{"compound": "D022 vanadium trialuminide", "system": "+2% (110) biaxial strain, out-of-plane dimension fixed", "method": "WC", "theoretical VBM–CBM gap [eV]": 0.0}
{"compound": "Rb2TlPO4", "space_group": "Imm2", "method": "DFT-PBEsol", "volume per atom [Å³ per atom]": 19}